First-principles data

crystal; system; functional; remark; result
a-Si3N4 with F and NH after structural rearrangement; one impact of a neutral 25 eV He atom, normal incidence, aimed 0.1 Å from the highest Si atom, on a line passing 0.69 Å from an F 0.6 Å above the top and 0.10 Å from an Si 0.8 Å below the top, slab at 0 K; r²SCAN molecular dynamics; "one trajectory, not a mean; a learned potential made the glass"; "kinetic energy of all atoms neither sputtered nor reflected at the end of the run (253 fs) 4.63 eV; end-of-run PE gain (after 253 fs) 5.83 eV; energy extracted by the damping forces emulating the rest of the solid over the whole 253 fs run 3.89 eV"
Si(100)-(2×1):H with one H per dimer Si atom; one impact of a neutral 15 eV Ar atom, incident at 0° to the surface normal, trajectory 1.92 Å and 0.14 Å from two Si atoms at depths of 1.2 Å and 2.5 Å below the top respectively, 0 K slab; r²SCAN molecular dynamics; one trajectory, not a mean; "kinetic energy of all atoms neither sputtered nor reflected at the end of the run (561 fs) 4.23 eV; end-of-run PE gain (after 561 fs) 5.76 eV; energy extracted by the damping forces emulating the rest of the solid over the whole 561 fs run 4.52 eV"
amorphous SiO2 with 1.4 free OH per nm²; one impact of a neutral 5 eV Cl atom, incident along the normal, on a line that passes 0.34 Å from O 0.6 Å below the top and 1.46 Å from Si 1.2 Å below the top, slab at 0 K; r²SCAN molecular dynamics; "the total energy wasn't well conserved; one trajectory, not a mean; a learned potential made the glass"; "kinetic energy of all atoms neither sputtered nor reflected at the end of the run (247 fs) 2.16 eV; end-of-run PE gain (after 247 fs) 1.32 eV; energy extracted by the damping forces emulating the rest of the solid over the whole 247 fs run 1.66 eV"
bare monoclinic HfO2(-111); one impact of a neutral 25 eV Ar atom, incident at 30° from the normal, on a line that passes 1.97 Å from O 1.0 Å below the top and 0.48 Å from Hf 1.5 Å below the top, slab at 0 K; r²SCAN molecular dynamics; one trajectory, not a mean; "kinetic energy of all atoms neither sputtered nor reflected at the end of the run (251 fs) 5.20 eV; end-of-run PE gain (after 251 fs) 5.02 eV; energy extracted by the damping forces emulating the rest of the solid over the whole 251 fs run 1.81 eV"